Calculated properties

[DD-RSH-CAM] delta′-strontium metasilicate: theoretical DD-RSH-CAM band gap = 8.83 eV